First-principles data

Compound, Space group, Case, Theory, Remark, Defect formation energy [eV]
La2Rh3Al, R-3m, "neutral interstitial H atom (H_i), 24-atom cell, from the pure elements", DFT (r2SCAN), -, -0.07
Mn3Sn2S2, R-3m, "neutral Mn vacancy (V_Mn), 28-atom cell, from the pure elements", DFT (LDA), doubtful: it includes the strain energy of another functional's geometry, 1.18
Mg2Zn6S7Se, Cm, "neutral S vacancy (V_S) (site 4 of 7), 32-atom cell, from the pure elements", vdW-DF3-opt2, doubtful: it includes the strain energy of another functional's geometry, 3.93
MoSn5, I4/mcm, "neutral Sn antisite on the Mo site (Sn_Mo), 24-atom cell, Mo-rich", DFT (PBEsol), -, 2.43